{"formula": "an N dangling bond (backed by three Ga) near the interface of Al2O3 on Al0.25Ga0.75N(0001)", "case": "1.2 Å into the Al0.25Ga0.75N from interface 2, the N face, (000-1), of Al0.25Ga0.75N against Al2O3", "xc": "TASK", "remark": "one site in one model; shallow levels aren't counted", "lowest-energy charge state with the Fermi level at the Al₀.₂₅Ga₀.₇₅N valence band edge [e]": 0.00, "stable charge state for the Fermi level at the Al₀.₂₅Ga₀.₇₅N conduction band minimum [e]": -1}
{"formula": "an N vacancy near the interface of Si3N4 on the polar faces of Al0.25Ga0.75N", "case": "1.8 Å into the amorphous Si3N4 from interface 2, the N face, (000-1), of Al0.25Ga0.75N against Si3N4, at a site bonded to 3 Si", "xc": "TASK", "remark": "one site in one model; shallow levels aren't counted", "lowest-energy charge state with the Fermi level at the Al₀.₂₅Ga₀.₇₅N valence band edge [e]": 3, "stable charge state for the Fermi level at the Al₀.₂₅Ga₀.₇₅N conduction band minimum [e]": -1}